| Formula | Space group | System | Functional | ¹³C Fermi contact term a [MHz] | Dipolar part of the ¹³C hyperfine interaction, (A∥ − A$_{iso}$)/2 [MHz] | net spin within the atom's Voronoi cell [electrons] |
|---|---|---|---|---|---|---|
| C | Fd-3m | Al on C's site next to S on C's site, charge 0, spin 1/2, about Cs symmetry, nucleus: C with 4 C at 1.48 to 1.55 Å, 2.64 Å from the atom with the most spin, mean of 2 alike | PBEsol on HSE06 geometries | 6.78 | 2.54 | 0.024 |